r²SCAN gives tetragonal BaNa2H3Br (No. 107) a ΔHf of -0.8 eV/atom.
r2SCAN+rVV10 predicts that monoclinic PbBa7Cl16 (No. 6) has a ΔHf of -2.8 eV/atom.